DD-PBE0 on HSE06 geometries gives Fe on Ga's site next to interstitial N in wurtzite GaN in P63mc (charge +1, spin 5/2, about C1 symmetry, nucleus: Ga with 4 N at 1.90 to 2.01 Å, 3.47 Å from the atom with the most spin) (remark: a state with opposed spins is lower; not HSE06's ground state) an e²qQ/h for ⁶⁹Ga of 50.3 MHz and a local spin population from Voronoi analysis of 0.036 electrons.